Mo3Zn (Pm-3n) / DFT-PBEsol / logarithmically averaged phonon energy ħω_log: 20.6 meV / London penetration depth λL in the clean limit: 82 nm / coherence length ξ of the defect-free superconductor: 47 nm / relative width of the superconducting gap distribution on the Fermi surface: 78 % / electron–phonon coupling constant times mean square phonon energy: 322 meV²
Ba2PN3 (Cmcm) / PBE0 / bandgap calculated with the PBE0 hybrid functional: 3.32 eV
cesium tin fluoride (CsSnF₃) (No. 160) / DFT-HSE06 / computed lowest direct bandgap: 4.26 eV
gadolinium iron cobalt boride (GdFeCo₂B₂) (No. 65) / DFT-r2SCAN / atomic volume: 11 Å3/atom
sodium copper arsenide (Na₂CuAs) (No. 63) / DD-r2SCANH with spin-orbit coupling / minimum direct energy gap less the fundamental gap with the dielectric-dependent hybrid DD-r²SCANH: 0.13 eV
sodium bismuth sulfide (NaBiS₂) (No. 15) / DFT-r2SCAN / high-frequency dielectric constant: 9.34 / frequency of the lowest-lying optic mode at the zone centre: 53 cm^-1 / frequency of the highest optical mode at the Γ point (LO–TO splitting included): 289 cm^-1 / mean polar phonon frequency: 107 cm^-1
Na₅SbS₄I₂ (No. 38) / r2SCAN+rVV10 / ρ_calc: 2.98 g/cm^3 / decomposition energy (negative if stable): 54 meV/atom / cohesive energy (E_coh): 3.04 eV atom⁻¹
magnesium thorium sulfide (MgThS₃) (No. 63) / DFT-HSE06 / net magnetic moment μ: 0.0 μB/atom
intermetallic LiRhIn₂ (No. 225) / r2SCAN+rVV10 / ρ_calc: 8.46 g/cm^3 / decomposition energy (negative if stable): -26 meV/atom / cohesive energy (E_coh): 3.68 eV atom⁻¹ / DOS(EF): 0.34 per eV per atom
rubidium gold telluride (RbAuTe) (No. 63) / G0W0 from r2SCAN (with r2SCAN's spin-orbit coupling added) / computed minimum direct band gap (G0W0+SOC): 3.39 eV / computed ΔEg (direct minus fundamental, SOC-corrected G0W0): 0.33 eV
hafnium technetium silicide (HfTc₂Si) (No. 225) / DFT-r2SCAN / net magnetic moment μ: 0.0 μB/atom
Ba₃Te₂O₉ (No. 194) / DFT-r2SCAN / ρ_calc: 6.27 g/cm^3 / decomposition energy (negative if stable): -13 meV/atom / cohesive energy (E_coh): 4.74 eV atom⁻¹